First-principles data

When the (100) surface plane of ordered Mg0.2Hg0.8Se0.2Te0.8 (space group Imm2, no. 44) (thickness t = 4.6 Å) is calculated with MGGAC, the electron affinity is 3.52 eV.
When a (101) slab of NbRh (about 11 Å thick, with vanadium in place of the outermost niobium) is calculated with DFT (PBEsol), the density of states within about 0.2 eV of the Fermi level is 1.014 states/eV per atom, the spin polarisation near the Fermi level is -1.77 % and the largest spin moment on one atom is 1.300 μB.
When Ti substituting for W in 2H-WTe2 (space group P63/mmc) (5.56% Ti) is calculated with DFT (PBEsol) (remark: doubtful: the moment doesn't fit the electron count, so bands are partly filled on this k-mesh), the net spin moment of the cell is 0.509 μB and the largest spin moment on one atom is 0.161 μB.
When Co4Pt3Pd2Ni (space group P4/mmm, no. 123) is calculated with EAM (force field), the lowest optical phonon at the zone centre (negative if imaginary) is 43.79 cm⁻¹.
When Mg3Y3Pt2Al (space group P-62m, no. 189) is calculated with mBEEF, the theoretical band gap is 0.00 eV.
When a tin-for-bismuth substitution (Sn_{Bi}) in CsBiSe2 (space group R-3m, no. 166) (1 out of 7) is calculated with DD-RSH-CAM, the theoretical widest gap near the Fermi level is 0.820 eV, the theoretical gap between filled and empty levels is 0.767 eV, the net spin moment of the cell is 1 μB and the largest spin moment on one atom is 0.219 μB.
When a neutral missing cesium atom (Va_{Cs}) in Cs2V5O13 (space group I4mm, no. 107) (40 atoms/cell) is calculated with DFT (r2SCAN), the net spin moment of the cell is 1 μB and the largest spin moment on one atom is 0.307 μB.
We ran DFT (PBEsol) on the (11-20) surface plane of Nb4GeC2Sb (space group P-6m2, no. 187) (thickness t = 4.9 Å) and found that its density of states within about 0.2 eV of the Fermi level is 0.556 states/eV per atom.
We ran DFT (r2SCAN) on Ag6AsPS6 (space group R3, no. 146) and found that its formation energy is -0.17 eV per atom.
When Mg2Zn3Ga4 (space group Fmmm, no. 69) is calculated with HISS, the density of states within about 0.2 eV of the Fermi level is 0.297 states/eV per atom.
When the (100) surface plane of ordered AlP0.8Sb0.2 (space group I-4, no. 82) (thickness t = 8.8 Å) is calculated with BLYP+D3, the ionization potential is 4.34 eV.
We ran N12 on a phosphorus-for-silicon substitution (P_{Si}) in Ca3SiO (space group Imma, no. 74) (1 out of 8) (remark: doubtful) and found that its substitution energy is -0.82 eV.
When the (001) surface plane of antiperovskite Sr3GeO (space group Pnma, no. 62) (thickness t = 14.1 Å) is calculated with BEEF-vdW, the ionization potential is 2.21 eV.
We ran hybrid DFT (HSE06) on a neutral hydrogen interstitial defect (H_{i}) in Al5As3Se3 (space group Pm, no. 6) (33 atoms/cell) and found that its theoretical widest gap near the Fermi level is 2.318 eV and its theoretical gap between filled and empty levels is 0.000 eV.
We ran MVS on Fe3Si (space group P63/mmc) and found that its density of states within about 0.4 eV of the Fermi level is 0.640 states/eV per atom, its spin polarisation near the Fermi level is -41.65 % and its largest spin moment on one atom is 2.472 μB. Measurements on Fe3Si (DO3, Fm-3m) find an ordered moment of 2.23 μB (for Fe, D site, 8 nearest Fe neighbours, neutron diffraction).
When Cs2GeCl4Br2 (space group I4/mmm, no. 139) is calculated with AM05, the mean electron effective mass is 0.61 electron masses.
When the (100) surface of CaAu2GaAl (space group P4/nmm) (8.6 Å film) is calculated with DFT (PBEsol), the work function is 4.03 eV.
When Ni8Te (space group I4/mmm) is calculated with SevenNet-0 (machine-learned potential) (remark: without LO-TO splitting), the highest zone-center phonon frequency is 266 cm⁻¹.
When Sn substituting for In (site 2 of 2) in BaIrIn2 (space group R3m) (1 in 16) is calculated with r2SCAN+D3(BJ)-ATM, the density of states within about 0.4 eV of the Fermi level is 0.509 states/eV per atom.
We ran hybrid DFT (HSE06) on a neutral missing antimony atom (v_{Sb}) (site 3 of 3) in a sheet of BiSbSeTe2 (30-atom supercell, elemental reference states) (remark: doubtful: it includes the strain energy of another functional's geometry) and found that its formation energy is 1.75 eV.
We ran hybrid DFT (HSE06) on an aluminum-for-silicon substitution (Al_{Si}) (site 2 of 2) in CaZrMn4Si4 (space group P4/mmm, no. 123) (1 out of 16) (remark: doubtful: the average over energy may be far from the value at the Fermi level itself, and can even change the other way) and found that its spin polarisation near the Fermi level is -24.39 %.
When ordered Mg0.5Cd0.25Hg0.25Se (space group Cm, no. 8) is calculated with PET-OMAD-S (machine-learned potential), the volume is 27.3 Å³ per atom.
When NaCl-type indium arsenide is calculated with DFT (r2SCAN), the density of states within about 0.4 eV of the Fermi level is 0.496 states/eV per atom.
When the (010) surface plane of CaAg3Ga3 (space group P21/m, no. 11) (thickness t = 6.5 Å) is calculated with DFT (PBEsol), the density of states within about 0.2 eV of the Fermi level is 0.389 states/eV per atom.
When a neutral silver-on-copper antisite defect (Ag_{Cu}) in AgCu2BiF8 (space group I422, no. 97) (24-atom supercell, elemental reference states) is calculated with DFT (PBEsol), the formation energy is 1.24 eV.
When a neutral lanthanum-on-scandium antisite defect (La_{Sc}) in La2Sc2Ge2N (space group I4/mmm, no. 139) (35-atom supercell, elemental reference states) is calculated with PET-OMat-S (machine-learned potential), the formation energy is 1.75 eV.
When a (010) slab of InAuZrTe3 (thickness: approx. 8 Å, indexing: ordered cell, substitution: Ag for outermost In) is calculated with DFT (PBEsol), the mean distance to the nearest neighbour is 2.792 Å, the height between the outermost atoms is 4.263 Å and the distance from a replaced site to the nearest atom of the rest of the film is 2.764 Å.
We ran r2SCAN+D3(BJ) on an aluminum-for-germanium substitution (Al_{Ge}) (next to 4 Ge and 4 Zr) in ZrAuGe2 (space group P4/nmm, no. 129) (1 out of 16) and found that its density of states within about 0.4 eV of the Fermi level is 0.416 states/eV per atom.
When Si substituting for As in Ba4AsSe2Cl (space group P2/m) (1 in 4) is calculated with hybrid DFT (HSE06), the theoretical widest gap near the Fermi level is 0.678 eV, the theoretical gap between filled and empty levels is 0.678 eV, the net spin moment of the cell is 1 μB and the largest spin moment on one atom is 0.545 μB.
We ran DFT (PBEsol) on RbNaTeBr6 (space group P312, no. 149) and found that its formation energy is -1.11 eV per atom.
We ran GAM on the (110) surface plane of TiTaNbRh (space group F-43m, no. 216) (thickness t = 6.7 Å) and found that its work function is 4.22 eV.
We ran hybrid DFT (HSE06) on a neutral O interstitial in CaY2In9 (space group P4/mmm) (24-atom cell) and found that its density of states within about 0.4 eV of the Fermi level is 0.358 states/eV per atom.